DFT results

At the PBEsol+DMFT level, Mn2C in Pnnm shows a largest long-lived d-shell local moment in the paramagnetic state of 0.979 Bohr magnetons, a largest instantaneous d-electron local moment of 2.184 Bohr magnetons and a quasiparticle mass enhancement factor m*/m_b of 2.208. At the PBEsol+DMFT level, Ti3GeO in Pm-3m shows a largest long-lived d-shell local moment in the paramagnetic state of 0.432 Bohr magnetons, a largest instantaneous d-electron local moment of 1.653 Bohr magnetons and a quasiparticle mass enhancement factor m*/m_b of 1.470. According to PBEsol+DMFT, Mn3Ir4Ga in Pmmm, No. 47 (-0.8% isotropic strain within the (001) plane) has a largest long-lived d-shell local moment in the paramagnetic state of 2.795 Bohr magnetons and a largest instantaneous d-electron local moment of 3.162 Bohr magnetons. At the PBEsol+DMFT level, LaMnTiSi2 in I-4m2 (on the lattice of LaMnTiGe2) shows a largest long-lived d-shell local moment in the paramagnetic state of 2.177 Bohr magnetons and a largest instantaneous d-electron local moment of 2.823 Bohr magnetons. At the PBEsol+DMFT level, TiHf2VO8 in C222, No. 21 (+1% isotropic strain within the (100) plane) shows a largest long-lived d-shell local moment in the paramagnetic state of 0.987 Bohr magnetons and a largest instantaneous d-electron local moment of 1.538 Bohr magnetons. According to PBEsol+DMFT, La2Ir3PdSi4 in P-4m2 has a largest long-lived d-shell local moment in the paramagnetic state of 0.030 Bohr magnetons, a largest instantaneous d-electron local moment of 0.765 Bohr magnetons and a quasiparticle mass enhancement factor m*/m_b of 1.003. According to PBEsol+DMFT, NbCo4Al5 in P4/mmm, No. 123 has a largest long-lived d-shell local moment in the paramagnetic state of 0.200 Bohr magnetons, a largest instantaneous d-electron local moment of 1.715 Bohr magnetons and a quasiparticle mass enhancement factor m*/m_b of 1.361. According to PBEsol+DMFT, NbCr3C2N2 in C2/m, No. 12 has a largest long-lived d-shell local moment in the paramagnetic state of 0.230 Bohr magnetons, a largest instantaneous d-electron local moment of 1.921 Bohr magnetons and a quasiparticle mass enhancement factor m*/m_b of 1.322. According to PBEsol+DMFT, VSTe in R-3m, No. 166 has a largest long-lived d-shell local moment in the paramagnetic state of 0.887 Bohr magnetons, a largest instantaneous d-electron local moment of 2.036 Bohr magnetons and a quasiparticle mass enhancement factor m*/m_b of 1.887. According to PBEsol+DMFT, MnFe2PtPd2 in P2/m, No. 10 (lattice fixed to that of MnFe2PtNi2) has a largest long-lived d-shell local moment in the paramagnetic state of 3.320 Bohr magnetons and a largest instantaneous d-electron local moment of 3.533 Bohr magnetons. At the PBEsol+DMFT level, Co3PtNi2 in P3m1, No. 156 shows a largest long-lived d-shell local moment in the paramagnetic state of 1.199 Bohr magnetons, a largest instantaneous d-electron local moment of 1.746 Bohr magnetons and a quasiparticle mass enhancement factor m*/m_b of 2.618. At the PBEsol+DMFT level, dicobalt boride in P63/mmc, No. 194 (lattice fixed to that of Pt2B) shows a largest long-lived d-shell local moment in the paramagnetic state of 0.826 Bohr magnetons, a largest instantaneous d-electron local moment of 1.626 Bohr magnetons and a quasiparticle mass enhancement factor m*/m_b of 2.443. According to PBEsol+DMFT, Ni5Ag3 in Fmmm, No. 69 (uniaxial strain ε = -2.4% along [100]) has a largest long-lived d-shell local moment in the paramagnetic state of 0.455 Bohr magnetons, a largest instantaneous d-electron local moment of 1.021 Bohr magnetons and a quasiparticle mass enhancement factor m*/m_b of 3.059. At the PBEsol+DMFT level, FeIr3 in Cmcm, No. 63 shows a largest long-lived d-shell local moment in the paramagnetic state of 1.007 Bohr magnetons, a largest instantaneous d-electron local moment of 2.101 Bohr magnetons and a quasiparticle mass enhancement factor m*/m_b of 1.506. According to PBEsol+DMFT, CaTi2O4 in Cmcm, No. 63 ([100], [001] shear strain component = +3%) has a largest long-lived d-shell local moment in the paramagnetic state of 0.226 Bohr magnetons, a largest instantaneous d-electron local moment of 1.335 Bohr magnetons and a quasiparticle mass enhancement factor m*/m_b of 1.448. At the PBEsol+DMFT level, HfTiVS6 in P3m1, No. 156 shows a largest long-lived d-shell local moment in the paramagnetic state of 0.790 Bohr magnetons, a largest instantaneous d-electron local moment of 1.881 Bohr magnetons and a quasiparticle mass enhancement factor m*/m_b of 1.701. At the PBEsol+DMFT level, TiCu2Ga5 in I4/mmm, No. 139 shows a largest long-lived d-shell local moment in the paramagnetic state of 0.100 Bohr magnetons, a largest instantaneous d-electron local moment of 1.655 Bohr magnetons and a quasiparticle mass enhancement factor m*/m_b of 1.079. At the PBEsol+DMFT level, Mg2RhAl3 in R-3m, No. 166 (under 15 GPa pressure) shows a largest long-lived d-shell local moment in the paramagnetic state of 0.000 Bohr magnetons, a largest instantaneous d-electron local moment of 1.016 Bohr magnetons and a quasiparticle mass enhancement factor m*/m_b of 1.015. According to PBEsol+DMFT, Co3Ni in P4/mmm, No. 123 has a largest long-lived d-shell local moment in the paramagnetic state of 0.787 Bohr magnetons, a largest instantaneous d-electron local moment of 1.612 Bohr magnetons and a quasiparticle mass enhancement factor m*/m_b of 2.170. At the PBEsol+DMFT level, BaCuMnSe3 in P21/m, No. 11 shows a largest long-lived d-shell local moment in the paramagnetic state of 3.924 Bohr magnetons and a largest instantaneous d-electron local moment of 4.043 Bohr magnetons. At the PBEsol+DMFT level, hcp iron ([11-20], [1-100] shear strain component = +2.4%) shows a largest long-lived d-shell local moment in the paramagnetic state of 0.314 Bohr magnetons, a largest instantaneous d-electron local moment of 1.855 Bohr magnetons and a quasiparticle mass enhancement factor m*/m_b of 1.544. At the PBEsol+DMFT level, niobium disulfide in P63mc, No. 186 shows a largest long-lived d-shell local moment in the paramagnetic state of 0.147 Bohr magnetons, a largest instantaneous d-electron local moment of 1.676 Bohr magnetons and a quasiparticle mass enhancement factor m*/m_b of 1.110. According to PBEsol+DMFT, Mn3Co4 in I4/mmm, No. 139 has a largest long-lived d-shell local moment in the paramagnetic state of 3.123 Bohr magnetons and a largest instantaneous d-electron local moment of 3.381 Bohr magnetons. At the PBEsol+DMFT level, FePt2Ni in P4/mmm, No. 123 (-1.5% isotropic strain within the (001) plane) shows a largest long-lived d-shell local moment in the paramagnetic state of 2.803 Bohr magnetons and a largest instantaneous d-electron local moment of 2.973 Bohr magnetons.